Computed values

| Compound | Case | Method | Remark | Distance from the attacked Y to the leaving O [Å] | Distance from the attacked Y to the molecule's O [Å] | Distance from the molecule's O to the transferred H [Å] | Distance from the leaving O to the transferred H [Å] |
|---|---|---|---|---|---|---|---|
| amorphous Y2Si2O7 network | reaction Y-O + H2O → Y-OH + H-O of one molecule with one Y-O bond, at one 2.37 Å bond picked as typical, with the attacked Y bonded to 7 O, and the leaving O to 1 Si and 2 Y at angles of 87° and 129° to the bond, with the molecule beside it, before it reacts | r2SCAN+rVV10 | a learned potential made the glass; other bonds change too | 2.65 | 2.45 | 0.98 | 2.36 |